Computed values

Within r2SCAN with HSE06's shift, amorphous Te-Ge-Ga (21 at.% Ge and 18 at.% Ga, balance Te) (remark: a learned potential made the glass) is found to have an index of refraction (n) for 1550 nm light of 3.902.

Within r²SCAN, amorphous Al38Hf33Mg29 oxide (remark: a learned potential made the glass) is found to have a static relative permittivity ε_r of 13.2.

Within r²SCAN, amorphous HfAlON (23 at.% Hf, 16.6 at.% Al, 39.2 at.% O and 21.1 at.% N) (remark: a learned potential made the glass) is found to have a static relative permittivity ε_r of 18.1.

amorphous silicon aluminum yttrium oxide (Al/(Si+Al+Y) = 0.3, Y/(Si+Al+Y) = 0.18) was studied in HSE06 (remark: a learned potential made the glass), where its calculated electronic gap counting tail states equals 5.77 eV.

amorphous LaAlHfON (20.2 at.% La, 12 at.% Al, 10.7 at.% Hf, 32 at.% O and 25.1 at.% N) was studied in r2SCAN with HSE06's shift (remark: a learned potential made the glass), where its calculated band gap energy by the Tauc method equals 3.44 eV and its index of refraction (n) for 633 nm light equals 2.260.

amorphous Si55Y40B5 oxide was studied in r²SCAN (remark: a learned potential made the glass), where its static relative permittivity ε_r equals 9.04.

Within r2SCAN+rVV10, amorphous aluminum hafnium tantalum oxide (Hf/(Al+Hf+Ta) = 0.36, Ta/(Al+Hf+Ta) = 0.24) (remark: a learned potential made the glass) is found to have a density ρ of 7.070 g/cc, a Young's modulus of elasticity of 146 GPa, a mean coordination of the cations of 5.61, a mean bond length of 1.980 angstrom and a ΔE_form of -3.35 eV atom⁻¹.

Within r2SCAN with HSE06's shift, amorphous Se-Ge-Ga-In (30 at.% Ge, 16 at.% Ga and 15 at.% In, balance Se) (remark: a learned potential made the glass) is found to have an index of refraction (n) for 1550 nm light of 3.983.

Within r2SCAN+rVV10, amorphous indium zinc tungsten oxide (Zn/(In+Zn+W) = 0.35, W/(In+Zn+W) = 0.08) (remark: a learned potential made the glass) is found to have a density ρ of 6.637 g/cc, a Young's modulus of elasticity of 101 GPa, a mean coordination of the cations of 5.20, a mean bond length of 2.089 angstrom and a ΔE_form of -1.78 eV atom⁻¹.

amorphous silicon germanium aluminum oxide (Ge/(Si+Ge+Al) = 0.31, Al/(Si+Ge+Al) = 0.08) was studied in r²SCAN (remark: a learned potential made the glass), where its static relative permittivity ε_r equals 4.71.

Within r2SCAN+rVV10, amorphous Te-In (18 at.% In, balance Te) (remark: a learned potential made the glass) is found to have a density ρ of 5.741 g/cc, a Young's modulus of elasticity of 21.2 GPa, a mean coordination of 2.77, a mean bond length of 2.862 angstrom and a ΔE_form of -0.0760 eV atom⁻¹.

Within r2SCAN+rVV10, amorphous lanthanum lead oxide (Pb/(La+Pb) = 0.5) (remark: a learned potential made the glass) is found to have a density ρ of 7.102 g/cc, a Young's modulus of elasticity of 43.9 GPa, a mean coordination of the cations of 4.80, a mean bond length of 2.385 angstrom and a ΔE_form of -2.52 eV atom⁻¹.